monoclinic hafnium titanium iridium silicide (Hf4Ti3IrSi8) (space group Pm, No. 6) / r2SCAN+SOC / density of states within about 0.4 eV of the Fermi energy: 0.416 states/eV per atom
triclinic niobium tungsten molybdenum sulfide (NbWMo2S8) (space group P1, No. 1), neutral S vacancy (V_{S}) (site 6 of 8), 24 atoms per supercell / r2SCAN+D3(BJ) / density of states within about 0.4 eV of the Fermi energy: 0.228 states/eV per atom
orthorhombic WHfMoReSe8 (space group Pmm2, No. 25) / DFT-LDA / density of states within about 0.4 eV of the Fermi energy: 0.438 states/eV per atom
tetragonal Si2GeC (space group P-4m2, No. 115) / MS2 / density of states within about 0.4 eV of the Fermi energy: 0.127 states/eV per atom
Ba2HfTaO6 (space group P4/mmm) / r2SCAN meta-GGA / density of states within about 0.4 eV of the Fermi energy: 0.193 states/eV per atom
trigonal PtSeTe (space group P3m1, No. 156), Se-site As (As_{Se}), 1-in-9 replacement / DFT (PBE) (remark: doubtful) / density of states within about 0.4 eV of the Fermi energy: 0.298 states/eV per atom
monoclinic titanium iridium silicide (Ti3IrSi4) (space group Pm, No. 6), Si-site Ge (Ge_{Si}) (site 2 of 4), doped with 25% germanium / DFT (PBE) (remark: doubtful: the average over energy may be far from the value at the Fermi level itself, and can even change the other way) / density of states within about 0.4 eV of the Fermi energy: 0.552 states/eV per atom
orthorhombic ZrGeSi (space group F222, No. 22) / r2SCAN meta-GGA / density of states within about 0.4 eV of the Fermi energy: 0.303 states/eV per atom
Fe2AlO4 spinel (space group Fd-3m, No. 227) / r2SCAN meta-GGA / density of states within about 0.4 eV of the Fermi energy: 0.347 states/eV per atom / spin polarization near the Fermi level: -100 % / maximum site-projected spin moment: 3.920 μ_B
lutetium telluride (LuTe3), atomically thin sheet / RPBE (remark: doubtful) / density of states within about 0.4 eV of the Fermi energy: 0.261 states/eV per atom
tetragonal BaFe2PAs (space group I4mm, No. 107), Ba-site Sr (Sr_{Ba}), 1-in-5 replacement / DFT (PBEsol) / density of states within about 0.4 eV of the Fermi energy: 0.702 states/eV per atom
orthorhombic tungsten molybdenum silicide (W3MoSi8) (space group Cmmm, No. 65), W-site Ta (Ta_{W}) (site 1 of 2), 1-in-9 replacement / DFT (PBEsol) / density of states within about 0.4 eV of the Fermi energy: 0.187 states/eV per atom
Ti2CGe MAX phase / rev-vdW-DF2 / density of states within about 0.4 eV of the Fermi energy: 0.428 states/eV per atom
rhombohedral SnCdSeTe (space group R3m, No. 160), Sn-site In (In_{Sn}), 1-in-7 replacement / DFT-LDA / density of states within about 0.4 eV of the Fermi energy: 0.228 states/eV per atom
tetragonal nickel copper nitride (Ni2Cu2N) (space group P4/mmm, No. 123), Cu-site Al (Al_{Cu}), doped with 12.5% aluminum / DFT (PBEsol) (remark: doubtful) / density of states within about 0.4 eV of the Fermi energy: 0.517 states/eV per atom
IrPtNi2Si4 (space group Pm) / DFT (PBE) / density of states within about 0.4 eV of the Fermi energy: 0.296 states/eV per atom